[RPBE//r²SCAN+rVV10] adsorbate-free m-ZrO₂(1̄11), ligand transfer O* + PCl3 → O-PCl2* + Cl*, which hands Cl to a top Zr atom (originally bonded to 6 O), 1.33 nm² cell (remark: not checked against measurements; other bonds change too): reaction energy referenced to the separated reactants = -0.69 eV
[HSE06] vacant O site near the boundary between non-crystalline Al₂O₃ and non-crystalline SiO₂, 0.5 Å into the amorphous Al2O3 from interface 2 (remark: one site in one model; shallow levels aren't counted; includes a wider rearrangement of the stack; a lower structure may be missing): q(EF = E_VBM), a-Al₂O₃ = 2 e, thermodynamically stable charge state for EF at the a-Al₂O₃ CBM = 0.00 e
[PBEsol on r²SCAN+rVV10 geometries] interstitial proton bonded to nitrogen at a (213̄0)-oriented 180° domain wall of wurtzite AlN, an IDB* with a kink every 2½ cells, whose step moves those kinks, charge +1, one defect per 123 Å² of wall (remark: not checked against measurements; a lower path may be missing; uncorrected for its images' field, which can attract the wall): easier-direction activation barrier for a domain-wall step across the defect = 0.896 eV, domain-wall step barrier through the defect, harder direction = 0.898 eV, Ea for domain-wall motion past the defect (overall, easy direction) = 1.948 eV, highest overall energy barrier for domain-wall motion past the defect in the harder direction = 2.007 eV
[r²SCAN molecular dynamics] F-exchanged β-Si₃N₄(0001) (6.0 NH₂ and 6.0 NH per nm², 4.0 NH₂→F exchanges per nm²), one impact of a neutral 50 eV Ar atom, incident along the normal, aimed at a point 0.1 Å from the highest Si atom, on a line that passes 0.54 Å from H 0.8 Å above the top and 0.95 Å from N at the top, slab at 0 K (remark: not checked against measurements; one trajectory, not a mean): deflection angle of the reflected Ar from its incoming direction = 149 °
[r²SCAN on HSE06 geometries] cubic diamond (C), complex formed by substitutional oxygen and substitutional sulfur, charge +1, spin 1/2, about Cs symmetry, nucleus: C with 4 C at 1.53 to 1.55 Å, 2.33 Å from the atom with the most spin, mean of 2 alike (remark: in a test radical the isotropic part was over 25% off the all-electron value): isotropic ¹³C hyperfine coupling constant = 47.3 MHz, axial component b of the carbon-13 hyperfine tensor (A∥ = a + 2b) = 4.85 MHz
[harmonic transition-state theory on rev-vdW-DF2] surface reaction Ir(hfac)(CO)(ads) → Ir(CO)(ads) + hfac(ads) on Ir(100), hfac: hexafluoroacetylacetonate (remark: this method missed its lab check on barriers; the barrier may be too low, as DFT didn't follow the whole path): base-10 logarithm of the per-site reverse rate constant in s⁻¹ at 300 °C and unit coverages = 5.7
[r²SCAN + one-dimensional multiphonon theory with HSE06 coupling] rutile SnO2 [P42/mnm], Bi on Sn's site, net spin 0 μB at charge +1 and 1 μB at charge 0 (remark: from an extrapolated curve; near or past the s-wave limit, so it only shows fast capture; such values missed their lab check badly, and real capture can be far faster): electron capture cross section by direct multiphonon emission at 300 K for the defect in charge state +1 = 1.8e-13 cm²
[HISS] wurtzite GaN [P6₃mc, No. 186], complex formed by silicon substituting for gallium and interstitial hydrogen, net spin 1 μB at charge +1 and 0 μB at charge 0 (remark: one charge is never the lowest (negative U); the pair isn't bound at some charges; such values missed their lab check): vertical photoluminescence energy for electron capture at charge +1 = 0.92 eV, Franck-Condon photoionization energy for electron release from charge 0 = 3.67 eV, photon energy of vertical emission on hole capture at charge 0, if radiative = 0.39 eV, vertical photoionisation energy for hole release from charge state +1 = 3.14 eV
[r2SCAN] vacancy on the Si site near the interface of HfO₂/SiO₂ on Si₀.₇₅Ge₀.₂₅(001) pseudomorphic to Si, 7.3 Å into the Si0.75Ge0.25 from interface 4, the lower (001) face of Si0.75Ge0.25 against SiO2, at a site bonded to 1 Ge + 3 Si (remark: one site in one model; one charge is only metastable; a nearby site is lower; a lower state of another sort isn't counted; includes a wider rearrangement of the stack; the carrier is trapped on other atoms nearby; the same calculation in HSE06 missed its lab check): (+1/0) charge transition level above the VBM of Si₀.₇₅Ge₀.₂₅ = -0.12 eV
[optB86b-vdW on r²SCAN geometries] Ni₃Si [Pm3̄m, No. 221], interstitial ruthenium (Ruᵢ) diffusion (remark: not checked against measurements): relative energy of the true interstitial configuration, referenced to the most stable configuration with the atom on a host site = 0.94 eV
[optB88-vdW//rev-vdW-DF2] surface reaction Al(CH₃CH(CH₂)CH₃)(ad) + H(ad) → Al(ad) + CH₃CH(CH₃)CH₃(ad) on Al-terminated NiAl (100) (remark: this method puts whole depositions too far uphill): energy of reaction with all species adsorbed separately = 0.34 eV
[HSE06] interstitial B near the interface of HfO2/SiO2 on Si(001) (model 2), 0.0 Å into the amorphous SiO2 from interface 3, the second interface of SiO2 with HfO2, bonded to 2 O at charge +3, bonded to 2 Hf + 1 O at charge -1, Fermi level at the VBM of Si, against α-rhombohedral B (remark: one site in one model; includes a wider rearrangement of the stack; the defect moves or rebonds away from this site; not converged with the cell's size; its depth differs with its charge; not checked against measurements): E_form(q = +1) = 0.01 eV
[rev-vdW-DF2] α-cristobalite SiO2(101) with 4.9 single silanols per nm², band of the symmetric Si-N stretch of N bonded to two C and Si (mixed with the symmetric N-C stretch of CH3 bonded to N; one mode per cell) at the reacting site after the step O-SiMe3* + SiH(NMe2)3 → O-SiH(NMe2)2* + SiMe3(NMe2) (earlier: SiMe3(NMe2) binds at O-H and loses NMe2 as HNMe2), 1.6 nm² cell (remark: such values missed their lab check in r2SCAN+rVV10; the product may have lower forms): band position (harmonic approximation) = 597 1/cm
[PBEsol + Kubo-Greenwood] a-Mo₃₆Si₂₄N₄₀, melt-quenched, atoms at rest (remark: the same calculation in r2SCAN missed its lab check on glasses; the true value may be far higher, owing to localization; glasses richer in Si come out far too low; quenched so fast that a real film may be bonded otherwise; a learned potential made the glass): residual resistivity ρ0 = 372 μΩ-cm
[transition-state theory on r²SCAN+rVV10] hydroxylated α-Al₂O₃(0001) with 15.3 bridging OH per nm², reaction O-H* + O-AlH2(NEtMe2)* → (O)2AlH(NEtMe2)* + H2 (later ligand exchange; following O-H* + AlH3(NEtMe2) → O-AlH2(NEtMe2)* + H2; the grafted Al is bonded to one O and one OH of the surface), 1.37 nm² cell (remark: this method missed its lab check on barriers): base-10 logarithm of the rate constant in s⁻¹ for crossing the activation barrier at 100 °C = 7.4, base-10 logarithm of the rate constant in s⁻¹ for crossing the activation barrier at 200 °C = 8.6, base-10 logarithm of the rate constant in s⁻¹ for crossing the activation barrier at 300 °C = 9.4, base-10 logarithm of the rate constant in s⁻¹ for crossing the activation barrier at 400 °C = 9.9
[r2SCAN] CuZn [Pm3̄m, No. 221], in shear on (110) along [1-11], other stresses relaxed: strain energy at 7% shear strain = 2.3 meV per atom
[r2SCAN] PtAl₂ [Fm3̄m, No. 225], fluorite-type structure, under a constant hydrostatic pressure of 4 GPa, in tension along [100], other stresses relaxed, stress and strain counted from the hydrostatic state: ΔV/V0 at 1% tensile strain = 0.2 %, ΔV/V0 at 2.5% tensile strain = 0.5 %, ΔV/V0 at 5% tensile strain = 1.0 %, ΔV/V0 at 7.5% tensile strain = 1.4 %
[r²SCAN+rVV10] CaF₂ (111) surface, top Ca atom (originally bonded to 7 F) carrying 1 Me2amd (the surface has 1 F fewer; Me2amd = N,N'-dimethylacetamidinate), 1.52 nm² cell: Bader atomic charge of Ca = 1.69 e, overall QTAIM (Bader) charge of the ligands = -0.79 e, outward displacement of the Ca atom = 0.10 angstrom, shortest bond length between the Ca atom and the surface = 2.32 angstrom, number of remaining Ca–surface bonds = 6
[G0W0@ωB97X-D3(BJ)//ωB97X-D3(BJ)] gaseous S(NEt2)2, name: bis(diethylamido)sulfur (remark: not checked against measurements): IE of occupied level 18, numbered from the top with degenerate levels merged = 20.1 eV, IE of occupied level 19, numbered from the top with degenerate levels merged = 20.9 eV, IE of occupied level 20, numbered from the top with degenerate levels merged = 21.5 eV, IE of occupied level 21, numbered from the top with degenerate levels merged = 23.0 eV, IE of occupied level 22, numbered from the top with degenerate levels merged = 23.9 eV, IE of occupied level 23, numbered from the top with degenerate levels merged = 24.3 eV
[PBEsol ΔSCF on r²SCAN+rVV10 geometries] chlorinated rutile TiO2(110), with 2.6 terminal Cl and 2.6 bridging Cl per nm², S atom (bonded to H and C, and to Ti of the surface; donating an H bond to O) of intact adsorbed EtSH, coverage 0.87 per nm² (remark: not checked against measurements): S 2p3/2 core-level shift relative to S bonded to H and C in gas-phase ethanethiol = 0.06 eV
[HSE06 on r²SCAN+rVV10 geometries] Mg- and Ta-codoped o-Hf₀.₅Zr₀.₅O₂ (Pca2₁), Mg at 3.12% and Ta at 6.25% of the cation sublattice, stress-free, one quasi-random Zr15Hf14Ta2MgO64 cell, lowest unconstrained path found for polarization reversal in 32 formula units: calculated electronic band gap (at the transition state) = 5.37 eV
[r2SCAN] GaAs (space group F-43m) doped with Hf to 1.4×10²¹ cm⁻³ (6.25% substitution of Ga), periodic array of neutral dopants, at the undoped r2SCAN lattice: average linear lattice strain if the cell were allowed to relax = 0.575 %, linear lattice strain per unit dopant concentration = 4.19 Å³
[rev-vdW-DF2] Co_2 on hydroxylated monoclinic HfO₂(1̄11), terminal OH density 2.3 nm⁻², bridging OH density 2.3 nm⁻², lowest form found, unreacted with the surface (remark: the same calculation in r2SCAN+rVV10 missed its lab check): energy gain per atom on clustering of isolated adatoms (positive if clustering is favourable) = 0.28 eV, energy cost of splitting off one atom as an isolated adatom = 0.55 eV, E_f/atom, referenced to the bulk metal = 2.49 eV, cohesive energy per atom of the adsorbed cluster, including its bonding to the surface, vs. free atoms (positive = bound) = 2.68 eV
[r²SCAN ΔSCF on r²SCAN+rVV10 geometries] bare θ-TaN(0001), ending in Ta, C atom (in C5HF6O2; bonded to O and 2 C, and to Ta of the surface; one of 2 alike) of reacted hexafluoroacetylacetone (enol) (split into C5HF6O2 (on Ta) and H (on Ta)), coverage 1.12 per nm² (remark: its lab check passed, but had no case like this; the surface is metastable, as it has a lower form; other products may be lower): C 1s core-level binding energy (CLBE, Fermi-level reference, aligned to one measured peak) = 285.19 eV
[r²SCAN+rVV10] ferroelectric o-phase (Pca21) ZrO₂ (001) layer between two grounded N-terminated TiN (111) contacts, 8 cation planes thick, rock-salt TiN strained to fit the film, abrupt single-domain model, polarization counted from cubic fluorite, at the interface that the polarization points away from (remark: not checked against measurements; an electrode reconstructed): interfacial O–Ti contact density (O in the film, Ti in the electrode) = 7.5 per nm², d_min(O_film–Ti_electrode) = 1.94 angstrom, avg. contact length, film O to electrode Ti = 1.96 angstrom, interfacial Zr–Ti contact density (Zr in the film, Ti in the electrode) = 10.0 per nm², d_min(Zr_film–Ti_electrode) = 3.05 angstrom, avg. contact length, film Zr to electrode Ti = 3.60 angstrom
[r2SCAN] amorphous In-Ga-Zn oxide (In:Ga:Zn = 1:3:2), O atom (bonded to 1 In and 2 Ga; 3.78 Å from the defect) at interstitial H (charge +1; as a hydroxyl; nearest metals Zn at 2.5 Å, Zn at 2.5 Å, In at 2.6 Å, In at 2.7 Å and In at 2.8 Å) (remark: not checked against measurements; a learned potential made the glass; without the cell's charged background, about 0.2 eV higher per unit of positive charge; with the core hole its sign may differ): ΔEB(O 1s, initial state) with respect to the pristine-film O average = -0.08 eV, initial-state contribution to the O 1s binding energy shift, referenced to the same atom with no defect present = 0.17 eV
[HSE06 on r²SCAN geometries] a-InGaZnO (In:Ga:Zn = 4:1:1), O atom (bonded to 4 In; 3.89 Å from the defect) at two interstitial H from a split H2 (charge 0; as one H on metal and a hydroxyl; the metals nearest to either H are In at 1.8 Å, In at 2.6 Å, In at 2.6 Å, In at 2.6 Å and In at 2.7 Å) (remark: such values missed their lab check; a learned potential made the glass; the sign means little, as η is near 1): ¹⁷O quadrupole coupling constant (C_Q) = -1.42 MHz
[RPBE] Ti substituting for Sc at the coincidence interface of Al3Sc(111) with Ti(0001), one solute atom per 0.87 nm², matched at 1:4 surface cells, rotated by 0°, Ti strained by -1.6% and -1.6% (remark: not checked against measurements; an idealized interface, with no sites tried inside the Ti): lowest segregation energy, referenced to a substitutional site in bulk Al₃Sc (negative values favour segregation) = -0.31 eV
[r²SCAN+rVV10] restructured form of adsorbate-free C54-TiSi₂(001) after adsorbing 11.5 O per nm², 1.57 nm² cell (remark: a rebuilt layer, which a real surface needn't reach; r2SCAN+rVV10's magnetism here may be an artefact): mean Bader charge on the unmodified surface, lifted Si bonded to 4 added O = -0.53 e, final mean Bader charge on lifted surface Si with 4 bonds to added O = 3.33 e
[HSE06] rutile GeO₂, molybdenum substituting for germanium, charge 0, spin 1, about D2h symmetry, nucleus: O with 3 Ge at 1.88 to 1.91 Å, 3.93 Å from the atom with the most spin, mean of 8 alike: ¹⁷O hyperfine coupling (Axx + Ayy + Azz)/3 = -0.92 MHz, ¹⁷O anisotropic HFCC A_aniso (A∥ = A_iso + 2A_aniso) = -0.22 MHz, ¹⁷O quadrupole coupling constant = 8.00 MHz, ηQ = 0.09, Voronoi spin population of the atom = 0.001 electrons, local p-channel spin population (PAW-sphere projection) = 0.001 electrons
[HSE06-D3(BJ)//r²SCAN+rVV10] GaP(110) (clean surface), etch step *PH2 + *PH → *P + PH3(g) (PH3 forming from PH2 and a neighbouring PH; once the site has reacted with 3 HF), 1.25 nm² cell (remark: not checked against measurements; the initial surface may have a lower form; the product's form varies between like surfaces): reaction energy (products separated) = 1.99 eV, ΔEr with products still adsorbed = 0.49 eV
[r²SCAN-D4//ωB97X-D3(BJ)] reactant complex of the gas-phase ligand exchange Pt(CH3)2(cod) + Al(CH3)2Cl → Pt(CH3)(cod)Cl + Al(CH3)3, singlet; cod: 1,5-cyclooctadiene (remark: not checked against measurements): relative enthalpy at 298 K (vs. separated reactants) = -59.5 kJ/mol